formula  case  functional  remark  adsorption energy of the reacted state relative to the gas-phase molecule (negative if exothermic) [eV]
SiMe3(NMe2) adsorbed on bare diamond(100), with symmetric dimers (2×1)  coverage 0.99 per nm², reacted: split into SiC4H12N (on C) and CH3 (on C), 1 Si-C bond opened  ωB97M-V//r2SCAN+rVV10  the same calculation in r2SCAN+rVV10 missed its lab check; other products may be lower  -3.73
MoCl5 adsorbed on hydroxylated bixbyite In2O3(111), with 3.4 bridging OH per nm²  coverage 0.56 per nm², reacted: split into MoOCl4 (with O from the surface, on In and O) and Cl (on In), 1 Mo-Cl bond opened  ωB97M-V//r2SCAN+rVV10  not checked against measurements; other products may be lower  -4.71
Hf(NMe2)4 adsorbed on AlN(0001), with OH on three in four of the top Al atoms and H2O on the rest  coverage 1.00 per nm², reacted: HfC8H26N4 (with H2 from the surface, on O), 1 C-H bond opened and 1 N-H bond formed  ωB97M-V//r2SCAN+rVV10  not checked against measurements; the slab has an unscreened polarization field; the surface is metastable, as it has a lower form; other products may be lower  -2.23
SiH2(NHtBu)2 adsorbed on fluorinated rutile SnO2(110), with 4.7 terminal F and 4.7 bridging F per nm²  coverage 0.58 per nm², reacted: its Si on 1 F, rearranged, and in the adsorbate 1 Si-H bond opened and 1 N-H bond formed  rev-vdW-DF2//r2SCAN+rVV10  not checked against measurements; electrons probably enter the slab's conduction band, so it's sensitive to the cell and method; depends on the slab's thickness; other products may be lower  -4.30